[DFT-r2SCAN] ZrPd6Zn5 [Cmmm]: wavelength of the dip in R(λ) = 500 nm, reflectivity at the dip = 52 %